Computed values

[r²SCAN+U] rutile TiO2 (P42/mnm): modulus of rigidity = 121 GPa, modulus of elasticity = 310 GPa; vs experimental value: shear modulus 110 GPa (rutile, 298 K), Young's modulus 283 GPa (rutile, ceramic)